With hybrid DFT (HSE06), we obtain for the neutral Ni_Sc defect in Ni2ScP2 (I4/mmm) (25-site supercell, all Δμ = 0 relative to the elemental phases) (remark: doubtful: it includes the strain energy of another functional's geometry) a defect formation energy of 3.7 eV.
With DFT (r2SCAN), we obtain for a neutral Ga-on-Fe antisite (site 3 of 3) in Fe3Co4Ga (P4/mmm) (32-atom cell) a density of states within about 0.4 eV of the Fermi level of 0.303 states/eV per atom, a spin polarisation near the Fermi level of 6.89 %, a net spin moment of the cell of 54.97 μB and a largest spin moment on one atom of 3.051 μB.
Calculations on LiMg3W2Pd18 (I4mm) with hybrid DFT (HSE06) yield a calculated band gap of 0.0 eV.
Calculations on PtRu6Nb5 (Immm) with r2SCAN+SOC yield a density of states within about 0.4 eV of the Fermi level of 0.674 states/eV per atom.
Calculations on the (001) surface plane of Ni3Mo (Pmmn) (13.2 Å thick layer) with AM05 yield a density of states within about 0.2 eV of the Fermi level of 0.817 states/eV per atom.
With DFT-PBEsol, we obtain for the P_O defect in eta-Cu2Ti4O (1/4 substitution) a substitution energy of 4.6 eV.
Calculations on Ga2AlMnCo4 (P4/mmm) with SevenNet-0 (machine-learned potential) yield a volume of 12 Å³ per atom.
With DFT-PBEsol, we obtain for NdCo2As2 (I4/mmm) a net moment of 1.0 μB per atom.
With WC, we obtain for the (100) surface of WPd3 (I4/mmm) (5.8 Å film) (remark: doubtful: it includes the strain energy of another functional's geometry) a surface energy of 2.6 J/m².
With PET-OMAD-S (machine-learned potential), we obtain for the (10-11) surface plane of Pt4Rh (R-3m) (9.5 Å thick layer) a surface energy of 2.1 J/m².
Calculations on ZrNa2Cl6 (R-3) with MS-PBEl (remark: doubtful: it includes the strain energy of another functional's geometry) yield an energy of formation of -1.8 eV per atom. When ZrNa2Cl6 (P-3m1) is measured, the formation enthalpy is -1835 kJ/mol (298 K).
Calculations on the Ge_Al defect (8-fold site) in Al4ZnIr5 (P4/mmm) (1/16 substitution) with mBEEF yield a density of states within about 0.4 eV of the Fermi level of 0.214 states/eV per atom.
Calculations on Ta substituting for Zr (13-fold site) in ScZr2Fe (P4mm) (1 in 16) with DFT (r2SCAN) yield a lattice constant a of 3.167 Å, a lattice constant c of 7.751 Å, a mean distance from the doped site to its 13 nearest neighbours of 2.959 Å and a change in volume per atom of -0.734 %.
With BEEF-vdW, we obtain for V3NbTe8 (R-3m) a net moment of 0.3 μB per atom.
Calculations on Ta8Nb (I4/mmm) with WC yield a density of states within about 0.4 eV of the Fermi level of 1.355 states/eV per atom.
Calculations on ordered CdSe0.25S0.5Te0.25 (Cm) with PET-OMAD-S+D3(BJ) (machine-learned potential) yield a bulk modulus of 56 GPa.
Calculations on IrKCs2F6 (Fm-3m) with r2SCAN+SOC yield a calculated band gap of 2.7 eV.
With vdW-DF-cx, we obtain for MnTl2Br2Cl4 (I4/mmm) a largest spin moment on one atom of 2.728 μB.
Calculations on Si3Ge2Sn (I-4m2) with MS1 (remark: doubtful: it includes the strain energy of another functional's geometry) yield an energy of formation of 0.1 eV per atom.
With DFT (r2SCAN), we obtain for the (100) surface plane of FeMnLaSi2 (I-4m2) (4.0 Å thick layer) a density of states within about 0.2 eV of the Fermi level of 0.388 states/eV per atom, a spin polarisation near the Fermi level of 59.56 % and a largest spin moment on one atom of 3.852 μB.
With r2SCAN+rVV10, we obtain for NaCl-type SnTe a shear modulus (Hill average) of 32.18 GPa, a Young's modulus (Hill average) of 78.52 GPa and a Poisson's ratio (Hill average) of 0.220. In experiments on it, the shear modulus is 19.7 GPa (ultrasonic pulse echo), the Young's modulus is 51.2 GPa (ultrasonic pulse echo) and the Poisson's ratio is 0.3 (ultrasonic pulse echo).
With MS0, we obtain for the neutral N_i defect in InAu6Mg (P-6m2) (24-site supercell, all Δμ = 0 relative to the elemental phases) (remark: doubtful: it includes the strain energy of another functional's geometry) a defect formation energy of 2.6 eV.
With DFT-PBEsol, we obtain for CuFe2Sc5 (Fmmm) a density of states within about 0.4 eV of the Fermi level of 1.117 states/eV per atom.
Calculations on Zr6MoRh (I4/mmm) with BEEF-vdW (remark: doubtful: it includes the strain energy of another functional's geometry) yield an energy of formation of -0.2 eV per atom.